First-principles data

## NbVMn in Imma
r2SCAN results
maximum atomic magnetic moment μ_max: 2.16 Bohr magnetons
saturation magnetisation μ_0M_s: 0.00 T
magnitude of the spin polarisation P at the Fermi energy: 0.0 %

## Na2CuMgF6 in P21/c
r2SCAN results
remark: the magnetic order is undecided
maximum atomic magnetic moment μ_max: 0.79 Bohr magnetons
saturation magnetisation μ_0M_s: 0.10 T
energy of the lowest non-ferromagnetic order relative to the ferromagnetic state: 0.0 meV per magnetic atom

## BaYCuFeO5 in P4mm
r2SCAN results
maximum atomic magnetic moment μ_max: 3.56 Bohr magnetons
saturation magnetisation μ_0M_s: 0.00 T
energy of the lowest non-ferromagnetic order relative to the ferromagnetic state: -153 meV per magnetic atom

## AlCrO2(OH)2 in Pmc21
PBE results
maximum atomic magnetic moment μ_max: 2.32 Bohr magnetons
saturation magnetisation μ_0M_s: 0.00 T
energy of the lowest non-ferromagnetic order relative to the ferromagnetic state: -49 meV per magnetic atom

## Zr4Co2Cd2In3 in P2/m
r2SCAN results
maximum atomic magnetic moment μ_max: 0.97 Bohr magnetons
saturation magnetisation μ_0M_s: 0.00 T
magnitude of the spin polarisation P at the Fermi energy: 0.0 %
energy of the lowest non-ferromagnetic order relative to the ferromagnetic state: -16 meV per magnetic atom

## Ba3CuCoVO8 in Cm
r2SCAN+U results
maximum atomic magnetic moment μ_max: 2.62 Bohr magnetons
saturation magnetisation μ_0M_s: 0.16 T
energy of the lowest non-ferromagnetic order relative to the ferromagnetic state: 69 meV per magnetic atom

## ZrCrSi in Pnma
r2SCAN results
maximum atomic magnetic moment μ_max: 2.72 Bohr magnetons
saturation magnetisation μ_0M_s: 0.00 T
magnitude of the spin polarisation P at the Fermi energy: 0.0 %
energy of the lowest non-ferromagnetic order relative to the ferromagnetic state: -217 meV per magnetic atom

## GdW2BeB5 in P63/mmc
r2SCAN results
remark: the magnetic order is undecided
maximum atomic magnetic moment μ_max: 6.97 Bohr magnetons
saturation magnetisation μ_0M_s: 0.00 T
magnitude of the spin polarisation P at the Fermi energy: 0.0 %
energy of the lowest non-ferromagnetic order relative to the ferromagnetic state: -2 meV per magnetic atom

## FeOBr in Pmmn
r2SCAN+U+rVV10 results
maximum atomic magnetic moment μ_max: 3.85 Bohr magnetons
saturation magnetisation μ_0M_s: 0.00 T
energy of the lowest non-ferromagnetic order relative to the ferromagnetic state: -107 meV per magnetic atom

## CrSeF in I41md
PBE results
maximum atomic magnetic moment μ_max: 2.66 Bohr magnetons
saturation magnetisation μ_0M_s: 0.61 T
energy of the lowest non-ferromagnetic order relative to the ferromagnetic state: 35 meV per magnetic atom

## VOF in P213
r2SCAN+rVV10 results
maximum atomic magnetic moment μ_max: 1.59 Bohr magnetons
saturation magnetisation μ_0M_s: 0.79 T
magnitude of the spin polarisation P at the Fermi energy: 100 %
energy of the lowest non-ferromagnetic order relative to the ferromagnetic state: 125 meV per magnetic atom

## LaCoI in P-3m1
r2SCAN+rVV10 results
remark: the magnetic order is undecided
maximum atomic magnetic moment μ_max: 1.74 Bohr magnetons
saturation magnetisation μ_0M_s: 0.15 T
magnitude of the spin polarisation P at the Fermi energy: 33 %
energy of the lowest non-ferromagnetic order relative to the ferromagnetic state: 1 meV per magnetic atom

## ZnCrVO5 in C2/c
r2SCAN+U results
maximum atomic magnetic moment μ_max: 2.42 Bohr magnetons
saturation magnetisation μ_0M_s: 0.00 T
energy of the lowest non-ferromagnetic order relative to the ferromagnetic state: -2.9 meV per magnetic atom

## U2Ag9Al8 in R-3m
PBE results
maximum atomic magnetic moment μ_max: 2.58 Bohr magnetons
saturation magnetisation μ_0M_s: 0.00 T
magnitude of the spin polarisation P at the Fermi energy: 0.0 %
energy of the lowest non-ferromagnetic order relative to the ferromagnetic state: -33 meV per magnetic atom

## RbKCu2F6 in P4/m
r2SCAN results
maximum atomic magnetic moment μ_max: 0.73 Bohr magnetons
saturation magnetisation μ_0M_s: 0.00 T
energy of the lowest non-ferromagnetic order relative to the ferromagnetic state: -55 meV per magnetic atom

## ScIr3B2 in P6/mmm
r2SCAN results
remark: the magnetic order is undecided
maximum atomic magnetic moment μ_max: 0.25 Bohr magnetons
saturation magnetisation μ_0M_s: 0.00 T
magnitude of the spin polarisation P at the Fermi energy: 0.0 %
energy of the lowest non-ferromagnetic order relative to the ferromagnetic state: -1 meV per magnetic atom